{"compound": "Ti2CN", "space_group": "I41/amd", "system": "Cu(i) migration, chemically ordered alloy", "method": "r2SCAN", "Bader charge of Cu in the lowest-energy configuration [e]": 0.34, "m_Cu, lowest-energy state [μ_B]": 0.0, "defect-induced volume change upon relaxation, lowest-energy state [Å³]": 17.3, "shortest Cu-N distance in the lowest-energy state [Å]": 1.93, "shortest Cu-C distance in the lowest-energy state [Å]": 1.94, "shortest Cu-Ti distance in the lowest-energy state [Å]": 2.18}
{"compound": "one extra Cu atom in organosilicate glass (SiCOH) with a 1:1 methyl:Si ratio", "system": "charge state q = 0, arithmetic mean over cells", "method": "r2SCAN", "remark": "the glass is a bond-switching model", "Bader charge of Cu in the initial-state minimum before the hop [e]": 0.64, "total spin magnetic moment at the initial NEB endpoint [μ_B]": 1, "d_NN(Cu) in the initial state of migration [Å]": 1.53, "elastic strain energy of the glass network at the start of migration [eV]": 4.91}
{"compound": "pristine copper (100) substrate", "system": "surface Cu atom (bonded to 8 Cu, and to C of the adsorbate; 0.1 Å above the adsorbate-free surface's top heavy atom) beside intact adsorbed pyridine, 0.99 nm⁻² coverage", "method": "r²SCAN on r²SCAN+rVV10 geometries", "ground-state Bader charge of Cu [e]": 0.09, "Bader charge on Cu in the core-hole state, including the charge of the hole [e]": 0.56}
{"compound": "an extra Cu atom in amorphous ZnSnO3", "system": "charge +2, mean over cells", "method": "r2SCAN", "remark": "a learned potential made the glass", "Bader charge of Cu in the initial-state minimum before the hop [e]": 1.17, "total spin magnetic moment at the initial NEB endpoint [μ_B]": 1, "d_NN(Cu) in the initial state of migration [Å]": 1.88, "elastic strain energy of the glass network at the start of migration [eV]": 2.62}
{"compound": "dimolybdenum carbide", "space_group": "Pbcn", "system": "Cu(i) migration, a < c < b", "method": "r2SCAN", "QTAIM (Bader) net atomic charge of Cu at the saddle point [e]": -0.30, "transition-state copper magnetic moment [μ_B]": 0.0, "transition-state relaxation volume [Å³]": 13.7, "shortest Cu-Mo interatomic distance at the saddle point [Å]": 2.18, "shortest Cu-C interatomic distance at the saddle point [Å]": 2.67}
{"compound": "nickel monoaluminide", "space_group": "Pm-3m", "system": "Cu substituting for Al", "method": "r2SCAN", "Cu Bader charge [e]": -0.11, "Cu site moment, m(Cu) [μ_B]": 0.0, "V_rel [Å³]": -1.9, "shortest Cu-Ni interatomic distance [Å]": 2.51, "shortest Cu-Al interatomic distance [Å]": 2.82}
{"compound": "Nb4N3", "space_group": "I4/mmm", "system": "Cu(i) migration", "method": "r2SCAN", "Bader charge of Cu in the lowest-energy configuration [e]": -1.06, "m_Cu, lowest-energy state [μ_B]": 0.0, "defect-induced volume change upon relaxation, lowest-energy state [Å³]": 11.0, "shortest Cu-Nb distance in the lowest-energy state [Å]": 2.32}
{"compound": "ruthenium metal", "space_group": "P63/mmc", "system": "Cu substituting for Ru at the I1 intrinsic stacking fault on (0001)", "method": "r2SCAN", "Q_Bader(Cu), site nearest the fault plane [e]": 0.07, "nearest-neighbor distance of Cu on the site nearest the fault plane [Å]": 2.665, "copper Bader net charge away from the fault (bulk-like site) [e]": 0.07, "distance between Cu and its closest neighboring atom, far from the fault [Å]": 2.647, "relaxation volume far from the fault [Å³]": -1.2}
{"compound": "interstitial Cu in amorphous Y2Si2O7", "system": "charge state q = +1, arithmetic mean over cells", "method": "r2SCAN", "remark": "a learned potential made the glass", "q_Bader(Cu) at the migration saddle [e]": 0.70, "total magnetisation at the diffusion saddle point [μ_B]": 0, "Cu nearest-neighbor distance at the top of the migration barrier [Å]": 1.93, "E_strain(TS) of the amorphous host, migration [eV]": 1.13}
{"compound": "interstitial Cu in amorphous MgSiO3", "system": "charge state q = 0, arithmetic mean over cells", "method": "r2SCAN", "remark": "a learned potential made the glass", "Bader charge of Cu in the initial-state minimum before the hop [e]": 0.14, "total spin magnetic moment at the initial NEB endpoint [μ_B]": 1, "d_NN(Cu) in the initial state of migration [Å]": 1.96, "elastic strain energy of the glass network at the start of migration [eV]": 0.16}
{"compound": "bare (111) face of Cu2O", "system": "surface Cu atom (bonded to O, and to Cl of the adsorbate; 0.6 Å below the adsorbate-free surface's top heavy atom) beside reacted HCl (split into Cl (on Cu) and H (on O)), 0.81 nm⁻² coverage", "method": "r²SCAN on r²SCAN+rVV10 geometries", "remark": "another termination may be more stable; the surface is metastable, as it has a lower form; includes a rearrangement of the slab; other products may be lower", "ground-state Bader charge of Cu [e]": 0.49, "Bader charge on Cu in the core-hole state, including the charge of the hole [e]": 1.05}
{"compound": "zirconium monocarbide", "space_group": "Fm-3m", "system": "Cu(i) migration", "method": "r2SCAN", "QTAIM (Bader) net atomic charge of Cu at the saddle point [e]": 0.00, "transition-state copper magnetic moment [μ_B]": 0.0, "transition-state relaxation volume [Å³]": 17.6, "shortest Cu-C interatomic distance at the saddle point [Å]": 1.86, "shortest Cu-Zr interatomic distance at the saddle point [Å]": 2.17}
{"compound": "an extra Cu atom in amorphous AlN", "system": "charge +1, mean over cells", "method": "r2SCAN", "remark": "a learned potential made the glass", "Bader charge of Cu in the initial-state minimum before the hop [e]": 0.34, "total spin magnetic moment at the initial NEB endpoint [μ_B]": 0, "d_NN(Cu) in the initial state of migration [Å]": 1.84, "elastic strain energy of the glass network at the start of migration [eV]": 0.91}
{"compound": "interstitial Cu in amorphous GeS2", "system": "charge state q = +1, arithmetic mean over cells", "method": "r2SCAN", "remark": "a learned potential made the glass", "q_Bader(Cu) at the migration saddle [e]": 0.60, "total magnetisation at the diffusion saddle point [μ_B]": 0, "Cu nearest-neighbor distance at the top of the migration barrier [Å]": 2.23, "E_strain(TS) of the amorphous host, migration [eV]": 0.33}
{"compound": "gallium antimonide", "space_group": "F-43m", "system": "interstitial copper at a coherent (111) twin boundary, rotational twin, charge state +1", "method": "r2SCAN", "Bader charge on Cu at the most stable fault site [e]": 0.06, "nearest-neighbor distance of Cu at the most stable fault site [Å]": 2.485, "copper Bader net charge away from the fault (bulk-like site) [e]": 0.10, "distance between Cu and its closest neighboring atom, far from the fault [Å]": 2.588}
{"compound": "extra Cu atom in densified amorphous SiO2", "system": "net charge -1, mean of per-cell minimum-energy sites", "method": "r2SCAN", "remark": "the glass is a bond-switching model", "q_Bader(Cu) [e]": 0.18, "total magnetic moment [μ_B]": 0}